Simulation summary

- Nb₃WC₄ in R-3m, No. 166: r2SCAN+SOC (remark: doubtful: it includes the strain energy of another functional's geometry) ΔEf -0.46 eV/atom
- BaPtNiAl₅ in Imm2, No. 44: SevenNet-0 (machine-learned potential) ΔEf -0.64 eV/atom
- TiNbMoS₆, two-dimensional (2D) nanosheet: DFT (PBEsol) ΔEf -1.05 eV/atom
- Cs₂PdS₂ in Immm, No. 71: HSE06 hybrid DFT ΔEf -1.02 eV/atom
- FePd₆Zn₅ in C2/m, No. 12: r2SCAN+rVV10 ΔEf -0.51 eV/atom
- hexagonal hafnium diboride: DFT (PBEsol) ΔEf -1.08 eV/atom; vs experiment: formation enthalpy = -326.4 kJ/mol
- TiSnSSe₃ in Cm, No. 8: MACE-MPA-0 (machine-learned potential) (remark: doubtful: it includes the strain energy of another functional's geometry) ΔEf -0.71 eV/atom
- La₅Ga₂ in C2/c, No. 15: r2SCAN meta-GGA ΔEf -0.39 eV/atom
- InRhO₃ perovskite: HSE06 hybrid DFT ΔEf -1.22 eV/atom
- LaIr2PdAl4 in R-3m: r2SCAN-L (remark: doubtful: it includes the strain energy of another functional's geometry) ΔEf -0.84 eV/atom
- Sr₂CaTaO₆ in C2/m, No. 12: OFR2 (remark: doubtful: it includes the strain energy of another functional's geometry) ΔEf -2.88 eV/atom
- PbVAsO₆ in P312, No. 149: HSE06 hybrid DFT ΔEf -1.66 eV/atom
- zirconium sulfocarbide MAX phase in P6₃/mmc, No. 194: DFT-LDA (remark: doubtful: it includes the strain energy of another functional's geometry) ΔEf -1.61 eV/atom
- Ta₃V₂Mo₃ in Immm, No. 71: r2SCAN meta-GGA ΔEf -0.14 eV/atom
- Zn₆GeO₈ in Fm-3m, No. 225: DFT-LDA (remark: doubtful: it includes the strain energy of another functional's geometry) ΔEf -1.68 eV/atom
- AlIn₃PAsSb₂ in Amm2, No. 38: DFT-LDA (remark: doubtful: it includes the strain energy of another functional's geometry) ΔEf -0.14 eV/atom